Computed values

RPBE//r2SCAN+rVV10 run on H/AlN(000-1), neutral P atom on N's site, three out of four top-layer atoms carry H, 1.00 nm² simulation cell (remark: r2SCAN+rVV10 missed its lab check; includes a rearrangement of the surface) finished: segregation energy from the fifth atomic layer to a covered top-layer site (negative if favourable) = -0.89 eV, ΔE_seg, 5th atomic layer → threefold outermost-layer site (< 0 if favourable) = -2.23 eV, segregation energy from the fifth to the third atomic layer (negative if favorable) = -0.18 eV